Computed values

CaMgCdS3 (P-62m)
functional: PET-OMat-S (machine-learned potential)
ΔHf: -1.23 eV atom⁻¹

Ge2PbC3 (P3m1)
functional: PET-MAD-S 1.6 (machine-learned potential)
remark: doubtful: it includes the strain energy of another functional's geometry
ΔHf: 0.97 eV atom⁻¹